[VASP (PBEsol)] Ru Σ7(213̄0) grain boundary with B and Be solutes: interface separation work (W_sep) = 5.86 J/m2, mean solute segregation energy = -2.18 eV per solute, solute embrittlement potency (EP) = -0.110 eV per solute
[HSE (33% exact exchange) defect energies in mass action] GaAs grown in a hydrogen ambient (10^−4 bar, 1000 °C, anion share 0.37) with Mg at a doping level of 10^18.07 cm⁻³ and given a post-growth anneal at 600 °C: decimal logarithm of the hole number density per cubic centimetre = 18.03, log₁₀(compensating charge density/cm⁻³) = 12.64, chemical potential excess over saturation = -0.558 eV
[VASP (PBEsol with hybrid band edges)] GaAs grown at 500 °C (anion share 1) with Be at a doping level of 10^19.3 cm⁻³ (remark: in holes, at the solubility limit): log10 of the doping limit per cubic centimeter = 18.97
[DFT-r2SCAN] Er₂MgNi₂ (space group P4/mbm, tetragonal) (remark: 4f moments left out): magnetization M = 0.00 μB/atom
[our DFT code (PBE)] O-segregated Σ5(310) GB in W: interface separation work (W_sep) = 4.01 J/m2, segregation energy of the least strongly bound solute atom = -2.79 eV, grain-boundary expansion eGB = 0.477 Å
[DFT-PBE] Zr₂Fe (space group I4/mcm, tetragonal), (211) surface plane, spin polarisation off: specific surface energy = 1.78 J/m2
[r²SCAN-D4] Sn-FER (silica framework with 0 Ge): binding energy of H₂O = 72.2 kJ mol⁻¹, density = 1.94 g cm⁻³, pore-limiting diameter (PLD) = 4.0 Å
[VASP (PBEsol with hybrid band edges)] silicon (dopant: boron, concentration: 10^20 atoms/cm³, growth temperature: 750 °C): decimal logarithm of the hole number density per cubic centimetre = 20.00, EA − EV = 0.0274 eV, log₁₀(compensating charge density/cm⁻³) = 12.42
[DFT-r2SCAN] LaCuP (space group P6₃/mmc, hexagonal): magnetization M = 0.00 μB/atom
[r²SCAN+rVV10] Nb₂Mo₂O₁₁ (space group C2/m, monoclinic), (001) surface plane: depth of the valence band maximum below the vacuum level in semilocal DFT = 8.62 eV, electron affinity (semilocal DFT) = 6.49 eV
[our DFT code (PBEsol)] Si: the Si(001) surface with 1 Br, 1 Cl and 2 H added, structure fd0c02: E − E_start = -1.57 eV
[DFT-r2SCAN] YZr₂C₂ (space group R3m, rhombohedral): density = 5.69 g cm⁻³, cohesive energy = 6.83 eV/atom
[DFT-PBE] Zr2Ir (space group I4/mcm): heat of formation = -0.68 eV/atom
[DFT-r2SCAN] Nd₃AlTi₃O₁₂ (space group P1, triclinic): volume = 11.8 Å3/atom
[r²SCAN+rVV10] GdOCl (space group Pmmn, orthorhombic): magnetization M = 0.00 μB/atom
[r²SCAN+rVV10] NbReO₆ (space group R3, rhombohedral): volume = 13.0 Å3/atom